{"formula": "3C-SiC", "sg": "#216", "case": "+1% biaxial strain in the (001) plane", "xc": "HSEsol", "calculated lowest direct bandgap [eV]": 5.657, "expt.": "unstrained SiC (cubic, F-43m): smallest direct gap = 6.0 eV (300 K)"}